DFT results

DFT-HSE06 predicts that a nanosheet of WSTe (remark: doubtful) has an IP of 6.1 eV.